Simulation summary

HSE06 gives NbRh [P2/m] a near-Fermi-level density of states (DOS, window half-width ≈ 0.4 eV) of 0.743 states/eV per atom.

BLYP gives an aluminum-on-gold substitution in Y7Au2Te2 [Imm2] (substitution level 1/6) a near-Fermi-level density of states (DOS, window half-width ≈ 0.4 eV) of 1.002 states/eV per atom.

r2SCAN predicts that the neutral magnesium vacancy in MgAu5Ag2 [C2/m] (simulation box of 32 atoms) has a near-Fermi-level density of states (DOS, window half-width ≈ 0.4 eV) of 0.283 states/eV per atom.

r2SCAN+rVV10 predicts that the neutral iron vacancy (site 2 of 3) in Fe5Pt6Ni [Cmmm] (simulation box of 36 atoms) has a near-Fermi-level density of states (DOS, window half-width ≈ 0.4 eV) of 0.574 states/eV per atom, an electron spin polarization in an energy window around E_F of -50.88 %, a total spin magnetic moment of the cell of 55.89 μ_B and a largest on-site spin moment of 3.473 μ_B.

PBEsol predicts that the neutral copper vacancy in TaNb4Cu4Si4 [I4/m] (simulation box of 26 atoms) has a near-Fermi-level density of states (DOS, window half-width ≈ 0.4 eV) of 0.362 states/eV per atom.

PBEsol predicts that a copper-on-gold substitution in NiAs-type AuSn (substitution level 1/16) has a near-Fermi-level density of states (DOS, window half-width ≈ 0.4 eV) of 0.332 states/eV per atom.

r2SCAN+SOC predicts that Sc3SiTe2 [C2/m] has a near-Fermi-level density of states (DOS, window half-width ≈ 0.4 eV) of 0.407 states/eV per atom.

r2SCAN predicts that Hf10Zn4AlGa [Cmmm] has a near-Fermi-level density of states (DOS, window half-width ≈ 0.4 eV) of 0.765 states/eV per atom and a mixing enthalpy with respect to I4/mmm Hf5Zn2Al and I4/mmm Hf5Zn2Ga of 0.479 meV atom⁻¹.

r2SCAN gives the neutral calcium vacancy in CaMgSn6 [P4/mmm] (simulation box of 32 atoms) a near-Fermi-level density of states (DOS, window half-width ≈ 0.4 eV) of 0.430 states/eV per atom.

OFR2 predicts that a neutral sulfur-on-nitrogen antisite in Y4CNS2 [P-3m1] (simulation box of 32 atoms) has a near-Fermi-level density of states (DOS, window half-width ≈ 0.4 eV) of 0.238 states/eV per atom.

PBEsol predicts that La6Ag3Au [Amm2] has a near-Fermi-level density of states (DOS, window half-width ≈ 0.4 eV) of 1.101 states/eV per atom, a modulus of rigidity (Hill average) of 19.89 GPa, a Hill-averaged Young's modulus of 51.98 GPa, a highest Γ-point phonon frequency of the simulation cell of 123.4 cm⁻¹, a mixing enthalpy with respect to I4/mmm La3Au2 and I4/mmm La3Ag2 of -1.101 meV atom⁻¹ and a Hill-averaged Poisson ratio of 0.307.

rMS-RPBEl predicts that Ba2MgAu3Zn4 [P-4m2] has a near-Fermi-level density of states (DOS, window half-width ≈ 0.4 eV) of 0.511 states/eV per atom.

r2SCAN+SOC predicts that Al substituting for Ga in BaPd3Ga4 [P4/mmm] (1 in 16) has a near-Fermi-level density of states (DOS, window half-width ≈ 0.4 eV) of 0.418 states/eV per atom.

r2SCAN+rVV10 predicts that NbCoAs [Pnma] has a near-Fermi-level density of states (DOS, window half-width ≈ 0.4 eV) of 0.726 states/eV per atom.

AM05 predicts that Mg2Ga [P-62m] has a near-Fermi-level density of states (DOS, window half-width ≈ 0.4 eV) of 0.338 states/eV per atom.

HSE06 predicts that the neutral scandium vacancy in Sc3Ir2In3 [P-62m] (simulation box of 24 atoms) has a near-Fermi-level density of states (DOS, window half-width ≈ 0.4 eV) of 0.535 states/eV per atom.